At the PBE level, PbGe5(110) (space group C2/m) (8.0 Å thick film) shows an average nearest-neighbor distance of 2.585 Å, a film thickness t from the outermost nuclear positions of 7.243 Å and a min. internuclear distance of 2.503 Å.

At the LDA level, the point defect Pb_Ga in Ga2S2Te (space group I41md) (substitution level 1/12) shows a total spin magnetic moment of the cell of 0.995 Bohr magnetons and a max. atomic spin moment ms of 0.413 Bohr magnetons.

According to PET-OMat-S (machine-learned potential), the point defect In_Sn in SnGeSe4 (space group I-4) (substitution level 1/5) has a substitution energy of 0.1 eV.

According to PBEsol, the point defect Ge_Ga in GaAs (space group P3m1) (substitution level 1/18) has a lattice constant a of 4.033 Å, a c lattice constant of 6.594 Å, an avg. dopant–NN distance (4 neighbors) of 2.496 Å and a ΔV/V (per-atom volumes) of 0.969 %.